HSE06 on r2SCAN geometries predicts that a Ga atom (bonded to 4 O; 3.16 Å from the defect) at an O vacancy holding one H (charge -1; as H on metal; the missing O was bonded to 3 In; nearest metals In at 1.6 Å, In at 1.9 Å, In at 2.1 Å, Zn at 3.0 Å and Zn at 3.3 Å) in low-density non-crystalline InGaZnO4 (mass density 4.75 g/cm³) (remark: such values missed their lab check; a learned potential made the glass; it may ionize in a larger cell; metals trap two of the electrons, and in HSE06 such forms are almost never as stable as charge +1) has a quadrupole interaction constant C_Q of the ⁷¹Ga nucleus of -18.3 MHz.